First-principles data

Cs2LiCu5Se6 (P-4m2, No. 115) by r2SCAN, for the best-conducting or the mean polarisation => lowest plasmon energy ħω_p (highest-conductivity or averaged polarization) 1.66 eV
LuCu (Cmcm, No. 63) by r2SCAN+rVV10, for the best-conducting or the mean polarisation (remark: above a zero of ε1 at 3.94 eV that is too damped to count) => lowest plasmon energy ħω_p (highest-conductivity or averaged polarization) 13.76 eV
La3SnO2 (I4/mmm, No. 139) by r2SCAN+rVV10, for the best-conducting or the mean polarisation (remark: above a zero of ε1 at 0.95 eV that is too damped to count) => lowest plasmon energy ħω_p (highest-conductivity or averaged polarization) 8.66 eV
PdIn (Pm-3m, No. 221) by r2SCAN, for the best-conducting or the mean polarisation (remark: above a zero of ε1 at 3.73 eV that is too damped to count) => lowest plasmon energy ħω_p (highest-conductivity or averaged polarization) 11.57 eV
LiPt2Al4 (R-3m) by r2SCAN, for the best-conducting or the mean polarisation => lowest plasmon energy ħω_p (highest-conductivity or averaged polarization) 2.69 eV
Li4SiSb3 (Im-3m, No. 229) by r2SCAN, for the best-conducting or the mean polarisation => lowest plasmon energy ħω_p (highest-conductivity or averaged polarization) 3.89 eV
Li4In11Sb (I4/mmm, No. 139) by r2SCAN+rVV10, for the best-conducting or the mean polarisation => lowest plasmon energy ħω_p (highest-conductivity or averaged polarization) 11.83 eV
1T-TaSe2 (P-3m1) by r2SCAN, for the best-conducting or the mean polarisation (remark: above a zero of ε1 at 2.48 eV that is too damped to count) => lowest plasmon energy ħω_p (highest-conductivity or averaged polarization) 21.31 eV
Cs2Au6Br (P-3, No. 147), wavelength: 633, thickness: 10 by r2SCAN, for the best-conducting or the mean polarisation => lowest plasmon energy ħω_p (highest-conductivity or averaged polarization) 3.85 eV
MnTi2O4 (Fd-3m) by r2SCAN, for the best-conducting or the mean polarisation => lowest plasmon energy ħω_p (highest-conductivity or averaged polarization) 1.50 eV
Ba3Y2Ge2Se4 (R-3m, No. 166) by r2SCAN+rVV10, for the best-conducting or the mean polarisation (remark: above a zero of ε1 at 1.92 eV that is too damped to count) => lowest plasmon energy ħω_p (highest-conductivity or averaged polarization) 11.74 eV
MgZr2N3 (Pnma, No. 62) by r2SCAN, for the best-conducting or the mean polarisation => lowest plasmon energy ħω_p (highest-conductivity or averaged polarization) 2.19 eV
BaN4 (Pnma) by r2SCAN, for the best-conducting or the mean polarisation => lowest plasmon energy ħω_p (highest-conductivity or averaged polarization) 3.31 eV
K2Cu3Se3 (P4/nmm, No. 129) by r2SCAN+rVV10, for the best-conducting or the mean polarisation => lowest plasmon energy ħω_p (highest-conductivity or averaged polarization) 1.20 eV
Li16Cu5Al11 (P-4m2, No. 115) by r2SCAN, for the best-conducting or the mean polarisation => lowest plasmon energy ħω_p (highest-conductivity or averaged polarization) 2.13 eV
Li3Y13O10N6 (R3m, No. 160) by r2SCAN, for the best-conducting or the mean polarisation => lowest plasmon energy ħω_p (highest-conductivity or averaged polarization) 1.95 eV
LiGa2 (Imma, No. 74) by r2SCAN, for the best-conducting or the mean polarisation (remark: above a zero of ε1 at 1.04 eV that is too damped to count) => lowest plasmon energy ħω_p (highest-conductivity or averaged polarization) 13.45 eV
SrNd2B15H2 (P4/mmm, No. 123) by r2SCAN, for the best-conducting or the mean polarisation => lowest plasmon energy ħω_p (highest-conductivity or averaged polarization) 1.77 eV
Mg3NbN3F (Pm-3m, No. 221) by r2SCAN, for the best-conducting or the mean polarisation => lowest plasmon energy ħω_p (highest-conductivity or averaged polarization) 1.93 eV
Li8Cu16GaSi7 (Fm-3m, No. 225) by r2SCAN, for the best-conducting or the mean polarisation => lowest plasmon energy ħω_p (highest-conductivity or averaged polarization) 2.19 eV
GeNbSe (P4/nmm, No. 129) by r2SCAN, for the best-conducting or the mean polarisation (remark: above a zero of ε1 at 1.08 eV that is too damped to count) => lowest plasmon energy ħω_p (highest-conductivity or averaged polarization) 19.60 eV
Bi4In8Ga4O21 (Cm, No. 8), wavelength: 633, thickness: 10 by r2SCAN, for the best-conducting or the mean polarisation => lowest plasmon energy ħω_p (highest-conductivity or averaged polarization) 1.91 eV, photon energy at which the interband ε2 reaches 1 for the best-conducting or the mean polarization 2.16 eV
Cu12Be3Si4 (I-43d, No. 220), wavelength: 633, thickness: 10 by r2SCAN, for the best-conducting or the mean polarisation (remark: above a zero of ε1 at 0.56 eV that is too damped to count) => lowest plasmon energy ħω_p (highest-conductivity or averaged polarization) 18.46 eV
Cs2BaSb (F-43m, No. 216) by r2SCAN, for the best-conducting or the mean polarisation (remark: above a zero of ε1 at 1.34 eV that is too damped to count) => lowest plasmon energy ħω_p (highest-conductivity or averaged polarization) 4.42 eV